First-principles data

- tetragonal ThMn2Ge2 (I4/mmm, tetragonal), (001) surface plane: PET-MAD MLIP transition-state energy for CH4 dissociation on MLIP-relaxed structures 0.48 eV, E_ads(CH4, molecular) (MLIP energies and geometries) -0.48 eV, MLIP energy of adjacent coadsorbed CH4 fragments (MLIP-relaxed structures) 0.13 eV